Calculated properties

crystal & symmetry & functional & fractional change in magnetic moment per fractional change in volume & bulk modulus [GPa] \\
\hline
NiVTe & No. 164 & r²SCAN+rVV10 & 1.65 & 39.5 \\
ZrCu$_{3}$Al$_{2}$ & No. 191 & r2SCAN & 1.25 & 134 \\
Y$_{3}$Fe$_{2}$Co$_{6}$Ni & No. 166 & r2SCAN & 0.83 & 121 \\
TiNi$_{6}$In & No. 123 & r2SCAN & 2.00 & 192 \\
NbV$_{5}$Mo$_{2}$ & No. 139 & r2SCAN & 7.08 & 184 \\
MnCuAu$_{2}$ & No. 123 & r2SCAN & 0.24 & 139 \\
Ti$_{3}$Ir$_{2}$Pt & No. 123 & r2SCAN & 1.67 & 225 \\
Ni$_{2}$VSn & No. 12 & r2SCAN & 1.77 & 164 \\